DFT results

| crystal | space group | system | method | remark | isotropic component of the ¹⁷⁷Hf hyperfine tensor [MHz] | dipolar ¹⁷⁷Hf hyperfine coupling constant T (A∥ = a_iso + 2T) [MHz] |
|---|---|---|---|---|---|---|
| o-HfO2 | Pca2_1, orthorhombic | C_O-N_O, charge 0, spin 1/2, on the O site with 4 Hf at a mean 2.18 Å and the O site with 4 Hf at a mean 2.18 Å, about C1 symmetry, nucleus: Hf with 6 O at 2.07 to 2.22 Å and 1 C at 2.37 Å, 2.37 Å from the atom with the most spin | PBEsol on HSE06 geometries | the electron may be partly the host's own; the isotropic part lacks core polarization | 66.6 | 5.68 |